{"formula": "gaseous Sn(OEt)", "case": "name: ethoxotin", "xc": "B2GP-PLYP-D3(BJ)//ωB97X-D3(BJ)", "remark": "not checked against measurements", "vertical ionization energy [eV]": 6.61, "adiabatic ionization energy [eV]": 6.28, "vertical electron affinity [eV]": 0.73, "adiabatic electron affinity [eV]": 0.89, "anion vertical detachment energy [eV]": 0.98}
{"formula": "gaseous C2H5I", "case": "name: iodoethane", "xc": "B2GP-PLYP-D3(BJ)//ωB97X-D3(BJ)", "vertical ionization energy [eV]": 9.21, "adiabatic ionization energy [eV]": 9.13}
{"formula": "gaseous Mg(OH)2", "case": "name: dihydroxomagnesium", "xc": "CCSD(T)//ωB97X-D3(BJ)", "remark": "not checked against measurements", "vertical ionization energy [eV]": 11.00, "adiabatic ionization energy [eV]": 10.61, "adiabatic electron affinity [eV]": 0.27, "anion vertical detachment energy [eV]": 0.84}
{"formula": "gaseous TiFCl3", "case": "name: trichlorofluorotitanium", "xc": "PBE0-D3(BJ)//ωB97X-D3(BJ)", "vertical ionization energy [eV]": 11.60}